Simulation summary

According to r2SCAN, monoclinic Pt3NiSrS5O3 (space group Cm, No. 8) has an average first-shell bond length around the Sr site of 2.376 angstrom. According to r2SCAN, monoclinic Sr2CPNIBr (space group Pm, No. 6) has an average first-shell bond length around the Sr site of 3.151 angstrom.